Simulation summary

Calculations on a free-standing (011) film of 8 cation layers cut from polar orthorhombic (Pca21) Hf0.5Zr0.5O2 (polar axis c, Hf and Zr in alternate planes, with 4 H2O taken up on each face and 1 × (H⁺ taken off on the positive face and H⁺ added on the negative face) per 37 Å² cell) with r2SCAN+rVV10 (remark: not checked against measurements) yield a surface stress σs parallel to the 5.25 Å side of the cell (+ tensile, − compressive) of -0.45 N/m and a shear surface stress abs(f12) (axis 1 along the 5.25 Å lattice vector) of 0.40 N/m.